{"compound": "TeO₂ (tellurium(IV) oxide)", "space_group": "No. 43", "method": "LDA", "calculated energy gap [eV]": 3.11, "experiment": "TeO2 (α, P41212): optical gap = 3.75 eV"}
{"compound": "NaLiCdTiO₄", "space_group": "No. 82", "system": "biaxial ε∥ = +3%, (001) plane", "method": "HSE06+BSE", "EB of the lowest-lying direct exciton [eV]": 0.779, "energy of the first bright exciton [eV]": 4.460, "589 nm refractive index with excitonic contributions included": 2.001}
{"compound": "LaYPd₂", "space_group": "No. 225", "method": "MS-B86bl", "remark": "doubtful: it includes the strain energy of another functional's geometry", "E_f [eV per atom]": -0.79}
{"compound": "Nb₂VAu₉", "space_group": "No. 164", "method": "r2SCAN+D3(BJ)-ATM", "E_f [eV per atom]": 0.13}
{"compound": "MgCdS₂", "space_group": "No. 160", "method": "PET-OMat-S+D3(BJ) (machine-learned potential)", "mean atomic volume [Å^3/atom]": 23.7}
{"compound": "Hf₃ZrV₄Ge₄", "space_group": "No. 107", "method": "PBEsol", "longitudinal wave velocity of the polycrystalline aggregate [km s⁻¹]": 5.362, "polycrystalline shear wave velocity [km s⁻¹]": 2.924, "θD from elastic constants [K]": 384.0}
{"compound": "Rb₃P (trirubidium phosphide)", "space_group": "No. 194", "method": "MACE-MPA-0 (machine-learned potential)", "C44 [GPa]": 5.04, "isotropic Poisson ratio (VRH)": 0.298, "longitudinal wave velocity of the polycrystalline aggregate [km s⁻¹]": 2.766, "polycrystalline shear wave velocity [km s⁻¹]": 1.483, "θD from elastic constants [K]": 143.0}
{"compound": "Y₂Pt₃RhAl₂", "space_group": "No. 156", "method": "r2SCAN", "E_f [eV per atom]": -1.18}
{"compound": "CsRb₂KH₄", "space_group": "No. 123", "method": "r2SCAN+D3(BJ)", "total (electronic + ionic) dielectric constant": 10.5}
{"compound": "Pt₂GeSi", "space_group": "No. 31", "method": "LDA", "density of states N(E) averaged over approximately EF ± 0.4 eV [states/eV per atom]": 0.266}
{"compound": "CsBeBrCl2", "space_group": "Cc", "method": "DD-RSH-CAM", "calculated energy gap [eV]": 8.50}
{"compound": "Nb6IrSn", "space_group": "Pm-3", "method": "PET-MAD-S 1.6 (machine-learned potential)", "mean atomic volume [Å^3/atom]": 17.9}
{"compound": "LiMgPtSb", "space_group": "No. 216", "method": "r2SCAN", "E_f [eV per atom]": -0.66}
{"compound": "Ni₂PdZn₃", "space_group": "No. 123", "method": "MACE-MPA-0 (machine-learned potential)", "remark": "doubtful: the cell is unstable against strain in DFT", "C44 [GPa]": 89.99, "isotropic Poisson ratio (VRH)": 0.370}
{"compound": "MgY₃S", "space_group": "No. 221", "method": "HSE06", "density of states N(E) averaged over approximately EF ± 0.2 eV [states/eV per atom]": 0.498, "Voigt–Reuss–Hill shear modulus [GPa]": 42.37, "Hill-averaged Young's modulus [GPa]": 103.6, "C11 [GPa]": 147.5, "C12 [GPa]": 19.49, "C44 [GPa]": 31.95}
{"compound": "YAl2", "space_group": "P6/mmm", "system": "-1% biaxial strain in the (0001) plane", "method": "r2SCAN", "remark": "doubtful", "strain energy Es [meV atom⁻¹]": 2.028}
{"compound": "ZrMnCoGe", "space_group": "No. 216", "system": "(001) plane strained biaxially by +3%, remaining dimensions unchanged", "method": "HSE06", "mean distance to the closest neighbouring atom [angstrom]": 2.644, "minimum first-shell distance around Zr [angstrom]": 2.644, "longest Zr bond length in the first coordination shell [angstrom]": 2.644}
{"compound": "Ba₂Ca₂P₂O", "space_group": "No. 139", "method": "r2SCAN-L", "me* [m₀]": 0.27}
{"compound": "Sc₂YAl₂N₅", "space_group": "No. 160", "method": "HSE06", "C13 [GPa]": 90.99, "C33 [GPa]": 501.8, "C44 [GPa]": 145.1, "isotropic Poisson ratio (VRH)": 0.232, "longitudinal wave velocity of the polycrystalline aggregate [km s⁻¹]": 9.344, "polycrystalline shear wave velocity [km s⁻¹]": 5.519}
{"compound": "TaAl", "space_group": "No. 194", "method": "PET-OMAD-S (machine-learned potential)", "mean atomic volume [Å^3/atom]": 16.7}
{"compound": "SrAu2MgSn", "space_group": "I-4m2", "method": "r2SCAN", "intrinsic resistivity at 300 K [micro-ohm cm]": 25.6}
{"compound": "MgNi₃Ag₂", "space_group": "No. 164", "system": "keeping the MgPd₃Ag₂ lattice", "method": "PBEsol", "remark": "without LO-TO splitting", "ω_max(Γ) [cm⁻¹]": 228}
{"compound": "CaGeAs₂O₈", "space_group": "No. 12", "method": "mTASK", "remark": "doubtful", "reciprocal of the direction-averaged inverse hole effective mass [m₀]": 1.948}
{"compound": "YRuIrGa₂", "space_group": "No. 119", "method": "PBEsol", "remark": "without LO-TO splitting", "ω_max(Γ) [cm⁻¹]": 277}